DFT results

atomic O on O-precovered Ru(10-15) (8.9 O/nm²), A = 1.69 nm² by rev-vdW-DF2 (remark: the layer rearranges into a lower form than its reference; the search may have missed a lower arrangement of the layer) → shortest O–Ru bond length between adsorbate and surface 1.97 Å